Simulation summary

Q: What does PBEsol+DMFT give for ZnMnSe₂ (P4̄m2, no. 115) (remark: not the ground state)?
A: The maximum dynamically screened moment of a d shell in the paramagnetic state is 4.768 μ_B and the largest instantaneous d-shell magnetic moment is 4.793 μ_B.

Task: estimate the DFT-PBEsol result for ordered SrAgP₀.₅As₀.₅ (P6̄m2, no. 187) (at p = 3 GPa).
Answer: volume per atom 22.2 Å³ per atom

Q: What does hybrid DFT (HSE06) give for GaGeSbSe₄ (R3m, no. 160)?
A: The near-Fermi-level density of states (DOS, window half-width ≈ 0.2 eV) is 0.060 states/eV per atom.

Task: estimate the DFT (r2SCAN) result for AlScB₄ (Pmmm, no. 47).
Answer: polycrystalline P-wave velocity 10.75 km/s, speed of sound (shear waves, polycrystal) 6.578 km/s and θ_D from the mean sound velocity 1032 K

Q: What does r²SCAN+D3(BJ)-ATM give for Li3Ti3Ir3SnSi2 (Imm2) (remark: doubtful)?
A: The hole eff. mass (directional harmonic avg.) is 0.821 m_e.

Q: What does DFT (r2SCAN) give for Fe5NiGa2 (I4/mmm) (-3% biaxial strain in the (100) plane)?
A: The magnetization M is 1.55 Bohr magnetons per atom.

Q: What does DFT (r2SCAN) give for AlZn₂AgCa (Imm2, no. 44)?
A: The near-Fermi-level density of states (DOS, window half-width ≈ 0.2 eV) is 0.471 states/eV per atom, the direction-averaged Drude plasma frequency is 6.892 eV and the orientationally averaged ρλ figure of merit is 9.402 10⁻¹⁶ Ω m².

Q: What does MS-B86bl give for ZnHfN2 (I-42d)?
A: The formation energy from the elements is -0.79 eV/atom.

Task: estimate the r²SCAN+SOC result for ordered Al₁.₅Ga₀.₅CO (Fmm2, no. 42) (uniaxial strain ε = -0.8% along [010]).
Answer: computed E_gap 1.33 eV

Q: What does hybrid DFT (HSE06) give for Ru₂W (P1̄, no. 2)?
A: The volume per atom is 14.3 Å³ per atom.

Task: estimate the DFT (LDA) result for TlSiS₃ (P3̄1m, no. 162) (biaxially strained by +1% in the (0001) plane) (remark: doubtful: the gap is so narrow that the bands may be crossed or inverted).
Answer: computed lowest direct bandgap 0.819 eV

Q: What does DFT (r2SCAN) give for V₅Ge (Cmmm, no. 65) (remark: without LO-TO splitting)?
A: The maximum zone-center phonon frequency (no LO-TO splitting) is 330 cm⁻¹.